Computed values

PBE+D3 run on BiSbSeTe2 (C2/m), C2/m order with 67% unlike pairs finished: energy relative to the C2/m order with 56% unlike pairs = 0.521 meV/atom
PBE+D3(BJ) run on NbS3SeSn (#156) finished: volume = 21 Å³/atom